Computed values

With optB86b-vdW, we obtain for InGaSe2 (P3m1) a computed band gap of 0.28 eV.
Calculations on Li3Pb (Fm-3m) with r2SCAN yield a lattice constant a of 6.645 Å. As measured, it has a = 6.687 Å (β-Li3Bi type, X-ray diffraction).